First-principles data

HfMn$_{6}$Ga$_{6}$ in Imm2
functional: r2SCAN meta-GGA
electrons per atom (filled shells, Hf 5d): 3.1
band centre from the Fermi level (filled shells, Hf 5d): -2.50 eV
electrons per atom (filled shells, Mn 3d): 5.7
band centre from the Fermi level (filled shells, Mn 3d): -2.78 eV
electrons per atom (filled shells, Ga 4s): 1.2
band centre from the Fermi level (filled shells, Ga 4s): -6.68 eV